Compound  Space group  System  Functional  Remark  E$_{f}$ [eV atom⁻¹]  measured
V6SnGe  Pm-3  -  HSE06  -  -0.27  -
MoAl$_{5}$  P321, no. 150  -  r2SCAN+rVV10  -  -0.26  -
TiNb$_{5}$Ir$_{2}$  P$\bar{4}$m2, no. 115  -  SevenNet-l3i5 (machine-learned potential)  -  -0.44  -
Ni$_{3}$AgInBi  P$\bar{6}$m2, no. 187  -  PET-OMat-S (machine-learned potential)  -  0.28  -
GeTeSe  P$\bar{3}$m1, no. 164  -  HSE06  doubtful: it includes the strain energy of another functional's geometry  0.02  -
WCrNi6  Pmm2  -  PBEsol  -  -0.08  -
ordered Hf$_{0.5}$Zr$_{0.5}$Se$_{3}$  Pm, no. 6  -  r2SCAN+D3(BJ)  -  -1.22  -
MnGa$_{2}$S$_{2}$Se$_{2}$  P1, no. 1  -  PBEsol  -  -0.57  -
B4NP2Sb  Pmm2  -  PBEsol  -  0.08  -
CaBi$_{2}$ZrO$_{6}$  R3, no. 146  -  PBEsol  -  -2.33  -
WTa$_{2}$Mo$_{2}$C$_{5}$  R3m, no. 160  -  PET-OMAD-S (machine-learned potential)  -  -0.20  -
NbCo6Ni5  Cmmm  -  r²SCAN  doubtful  0.11  -
TiPd$_{2}$NiGe$_{2}$  P$\bar{4}$m2, no. 115  -  PBEsol  -  -0.38  -
SrAu2GeS2Se2  P1  -  HSE06  -  -0.77  -
double perovskite Ba$_{2}$LuRuO$_{6}$  -  R$\bar{3}$ before relaxation  HSE06  not the ground state  -2.60  -
CdLi$_{4}$As$_{2}$  R$\bar{3}$m, no. 166  -  PET-OMAD-S (machine-learned potential)  -  -0.56  -
ordered ZnSiSb$_{0.5}$P$_{0.5}$As  C2, no. 5  -  HSE06  doubtful: it includes the strain energy of another functional's geometry  -0.22  -
MnFe2Si3  Cmmm  -  MS-B86bl  -  -0.25  -
Na$_{3}$MoO$_{4}$  I$\bar{4}$2m, no. 121  -  LAK  doubtful: it includes the strain energy of another functional's geometry  -2.11  -
CaZrN$_{2}$  P4/nmm, no. 129  -  AM05  doubtful: it includes the strain energy of another functional's geometry  -1.57  -
Ba2ScN4  I4/mmm  -  BLYP  doubtful: it includes the strain energy of another functional's geometry  -0.39  -
MgTiGa$_{2}$  P4/mmm, no. 123  -  WC  -  -0.35  -
Pb$_{3}$GeS$_{2}$Se$_{2}$  Cmmm, no. 65  -  rSCAN  doubtful: it includes the strain energy of another functional's geometry  -0.50  -
PbHgSe2  P3m1  -  r²SCAN  -  -0.42  -
CaZn  Pnma, no. 62  -  r²SCAN  -  -0.25  -
La$_{2}$RhIn$_{4}$Ge$_{2}$  I4/mmm, no. 139  -  rMS-RPBEl  doubtful: it includes the strain energy of another functional's geometry  -0.61  -
ordered CdSn$_{0.5}$Si$_{0.5}$P$_{2}$  I$\bar{4}$, no. 82  -  PBEsol  -  -0.15  -
UPdAs$_{2}$  P4/nmm, no. 129  -  r²SCAN  -  -0.81  -
Pt$_{5}$Si$_{3}$  Pbam, no. 55  -  BEEF-vdW  -  -0.49  -
Mo$_{2}$C  P$\bar{3}$1m, no. 162  -  LDA  doubtful: it includes the strain energy of another functional's geometry  -0.17  Mo2C (phase not stated): formation enthalpy = -10.9 kcal/mol, or -0.158 eV/atom (298 K)
LuSeH  P$\bar{6}$m2, no. 187  -  BEEF-vdW  -  -1.30  -
Zr$_{3}$STe$_{5}$  P3m1, no. 156  -  rev-vdW-DF2  -  -1.02  -